First-principles data

Q: What does r²SCAN give for PtPdSr$_5$ (P2$_1$/m)?
A: The field gradient Vzz (Pt) is -7.14 ×10²¹ V/m² and the field gradient's asymmetry (Pt) is 0.72.

Q: What does r2SCAN with HSE06 band edges give for niobium on the hafnium site in Hf$_2$CN$_4$ (P$\bar{3}$m1) (at the chemical potentials of the host's decomposition phases)?
A: The formation energy with Fermi level at valence band top (charge +1) is -1.46 eV, the formation energy with Fermi level at valence band top (charge 0) is 1.41 eV, the formation energy with Fermi level at valence band top (charge -1) is 4.48 eV and the formation energy with Fermi level at valence band top (charge -3) is 11.40 eV.

Task: estimate the r²SCAN result for Pt$_2$IrRh$_2$Ni$_2$ (C2/m).
Answer: field gradient's asymmetry (Rh) 0.37

Task: estimate the r2SCAN+rVV10 result for HgRb$_6$O$_2$ (P$\bar{3}$1m).
Answer: field gradient Vzz (Hg) 9.05 ×10²¹ V/m² and field gradient's asymmetry (Hg) 0.00